First-principles data

MgCd7SSe7 in P3m1, -1.5% biaxial strain in the (0001) plane by DFT-PBEsol -> lowest Γ-point phonon frequency excluding acoustic modes (imaginary reported as negative) 16.58 cm⁻¹
Nb5Ru in P4/mmm, #123, uniaxial ε_[100] = +1.6%, ε⊥ = 0 by PET-OMat-S (machine-learned potential) -> energy relative to the unstrained structure 3.742 meV per atom, tension-positive uniaxial stress 4.221 GPa
W3MoS2Se6 in Pmm2, #25 by revTPSS -> calculated Eg 0.8 eV
Nb6NiPt in Pm-3 by LAK -> N(E) within ~0.2 eV of EF 1.036 states/eV per atom
Cd3Hg2Se5 in I-4m2, #119, -1% axial strain in the [100] direction by DFT-HSE06 -> calculated Eg 0.7 eV
In2Ga2AlAs3P2 in Cm, #8 by r²SCAN+D3(BJ) -> atomic volume 24 Å³/atom
TlSiP in R3m, #160 by PET-MAD-S 1.6 (machine-learned potential) -> lowest Γ-point phonon frequency excluding acoustic modes (imaginary reported as negative) 30.11 cm⁻¹
RuCu7 in Fm-3m, #225 by PBEsol+SOC -> N(E) within ~0.2 eV of EF 0.694 states/eV per atom
Mg3Sc2Fe in P4/mmm, #123 by PBEsol+DMFT -> calculated Eg 0.0 eV
ZrNb in Pm-3m by mBEEF -> atomic volume 20 Å³/atom
anti-Ruddlesden–Popper Ca4Bi2O, shear strain of +4.5% between the [100] and [001] directions by DFT-PBEsol (remark: doubtful: two programs disagree under PBEsol) -> ⟨ε∞⟩ 10.70, direction-averaged n(0) 3.271
PtRh2Cd in Cmmm, #65 by DFT-PBEsol (remark: without LO-TO splitting) -> top zone-centre optical mode 240 cm⁻¹
Hf3SnO8 in P2, #3 by DFT-r2SCAN -> ⟨ε∞⟩ 4.316, direction-averaged n(0) 2.078
H2As2ZrO6 in P-3 by SevenNet-0+D3(BJ) (machine-learned potential) -> compression modulus 12 GPa
Mn4S3Se in Cm, #8, keeping the Cd4S3Se lattice by TASK -> largest on-site spin moment 4.625 μB
Lu2Zr2O7 pyrochlore by revPBE0 -> calculated Eg (direct) 4.876 eV